Simulation summary

MgO, F_O, 6.25% F substitution | GGA-PBEsol (remark: doubtful) | total spin magnetic moment of the cell 0.335 μ_B | maximum spin magnetic moment on a single atom 0.008 μ_B
InGa2ScN4(11-20) surface (P3m1, trigonal), d_slab = 6.7 Å | GGA-PBEsol | mean distance to the closest neighbouring atom 1.945 angstrom | z_max − z_min of the slab's atomic positions 5.403 angstrom | smallest interatomic separation 1.845 angstrom
Cd3HgSe4 (P3m1, trigonal), Ga_Cd (site 1 of 3), 1 out of 12 | GGA-PBEsol | substitution energy 0.54 eV
KTiO3 (Pmm2, orthorhombic), neutral H_i, supercell of 30 atoms | GGA-PBEsol | maximum host-atom displacement 0.498 angstrom